Simulation summary

At the HSE06 level, interstitial O near the interface of SiO2 on 4H-SiC(11-20) (1.0 Å into the amorphous SiO2 from interface 2, bonded to 2 Si at charge +2, bonded to 2 Si at charge -2) (remark: one site in one model; its rebonding leaves an atom further out short of a bond) shows a total spin magnetization in charge state -2 of 0.00 μB, a d_min of the O atom (bond to Si, q = -2) of 1.638 Å and a net atomic charge on the O atom from IAO population analysis, charge state -2 of -0.93 e.
At the HSE06 level, interstitial H atom in the vicinity of the a-HfO2/a-SiO2 interface (depth of 0.8 Å in amorphous HfO2 from interface 1, 1 O neighbor(s) in charge state +1, 2 Hf neighbor(s) in charge state -1) (remark: one site in one model) shows a total spin magnetization in charge state -1 of 0.00 μB, a d_min of the H atom (bond to Hf, q = -1) of 1.929 Å and a net atomic charge on the H atom from IAO population analysis, charge state -1 of -0.27 e.